First-principles data

formula; space group; case; theory; remark; result
RuSi; Pm-3m; interstitial B next to a vacancy of Ru; RPBE; not checked against measurements; "formation energy relative to that of B's most stable site (extreme Ru-rich limit, where a native defect costs no energy) 2.23 eV; formation energy relative to that of B's most stable site (extreme Si-rich limit, where a native defect costs no energy) 0.00 eV; formation energy relative to that of B's most stable site (chemical potentials midway between their two extremes) 0.99 eV"
molybdenum disilicide (MoSi2); I4/mmm; off-center B on the Mo site; r2SCAN meta-GGA; "not checked against measurements; only metastable, as the same atoms are lower as a pair"; formation energy relative to that of B's most stable site (extreme Si-rich limit, where a native defect costs no energy) 0.69 eV